Simulation summary

tetragonal Pd₅MnIn₄ (space group No. 123) / SevenNet-l3i5 (machine-learned potential) (remark: not the ground state; without LO-TO splitting) / top zone-centre optical mode 173 cm⁻¹
triclinic ordered Ca₀.₅Ba₀.₅PTe₁.₅Se₁.₅ (space group No. 1) / r²SCAN+D3(BJ) / E_f -0.90 eV atom⁻¹
LuZrSi2 (space group Amm2) / PET-OMat-S (machine-learned potential) / incompressibility 117 GPa
hexagonal SnCuLu₃Se₇ (space group No. 173) / PBEsol / CBM effective mass 0.35 m_0